DFT results

DFT (r2SCAN) run on KSnAs (space group P63mc), neutral O interstitial, 24-atom cell, from the pure elements finished: defect formation energy = -2.69 eV
SevenNet-0 (machine-learned potential) run on Na2LiSbO4 (space group P-6m2), neutral Li-on-Na antisite, under -1% of biaxial strain in the (0001) plane (on the ordered crystal's own axes), 32-atom cell, from the pure elements finished: defect formation energy = -0.31 eV
DFT (PBEsol) run on LaSbTe (space group P4/nmm), Sb(Te)[0], 24-atom cell, chemical potentials of the pure elements finished: defect formation energy = 1.65 eV
DFT (PBE) run on cassiterite (tin(IV) oxide), V(O)[0], Sn-rich environment, 24 atoms per supercell (remark: doubtful: it includes the strain energy of another functional's geometry) finished: defect formation energy = 1.47 eV
PBE+D3(BJ) run on Al4P2AsSb (space group P-42m), neutral Al vacancy, 32-atom cell, from the pure elements (remark: doubtful: it includes the strain energy of another functional's geometry) finished: defect formation energy = 3.58 eV
SevenNet-0 (machine-learned potential) run on HfTaNbC3 (space group Imm2), neutral Hf-on-Ta antisite, 30-atom cell, from the pure elements finished: defect formation energy = -0.74 eV
DFT (LDA) run on zirconium titanium tin sulfide (ZrTiSn2S8) (space group C2/m), Sn(i)[0], 24-atom cell, chemical potentials of the pure elements (remark: doubtful: it includes the strain energy of another functional's geometry) finished: defect formation energy = -1.52 eV
DFT (PBEsol) run on SnGe4Si (space group P3m1), Sn(Ge)[0] (next to 3 Ge and 1 Sn), 24-atom cell, chemical potentials of the pure elements finished: defect formation energy = 0.11 eV
DFT (LDA) run on tungsten molybdenum telluride (WMoTe4) (space group P-6m2), V(W)[0], 24-atom cell, chemical potentials of the pure elements (remark: doubtful: it includes the strain energy of another functional's geometry) finished: defect formation energy = 2.71 eV
DFT (PBE) run on hafnium platinum silicide (HfPtSi) (space group Pnma), Si(Pt)[0], 24-atom cell, chemical potentials of the pure elements finished: defect formation energy = 2.35 eV
PET-MAD-S 1.6 (machine-learned potential) run on Sc6CdIn (space group P-6m2), neutral Cd-on-Sc antisite (site 2 of 2), 24-atom cell, from the pure elements finished: defect formation energy = -0.11 eV
PBE+D3(BJ) run on GaIn3Te2Se2 (space group P3m1), Se(Te)[0] (next to 3 In), 32-atom cell, chemical potentials of the pure elements finished: defect formation energy = -0.52 eV
PET-OMat-S (machine-learned potential) run on In4Sb3As (space group P-43m), In(i)[0], 32-atom cell, chemical potentials of the pure elements finished: defect formation energy = 1.09 eV
DFT (PBE) run on In4AsN3 (space group P-43m), neutral As-on-In antisite, 32-atom cell, from the pure elements finished: defect formation energy = 0.71 eV
DFT (PBE) run on SiC (space group I4/mmm), neutral Si vacancy, under +2% of biaxial strain in the (001) plane, 32-atom cell, Si-rich (remark: doubtful: it includes the strain energy of another functional's geometry) finished: defect formation energy = 2.01 eV
DFT (PBE) run on GaInPSb (space group P3m1), O(i)[0], 36-atom cell, chemical potentials of the pure elements finished: defect formation energy = -2.37 eV